Q: What does DFT-PBEsol give for the band of the torsion of OH bonded to Hf (one mode per cell) at the reacting site before the step Hf-O-H* + InMe3 → Hf-O-InMe2* + CH4 (earlier: HfCl4 binds at O-H and loses Cl as HCl, then H2O replaces the grafted group's Cl with OH, releasing HCl (three times)) on α-cristobalite SiO2(101) with 4.9 single silanols per nm² (1.6 nm² cell) (remark: such values missed their lab check in r2SCAN+rVV10; less sure, as it couples to atoms that were held)?
A: The harmonic frequency ω is 419 cm-1.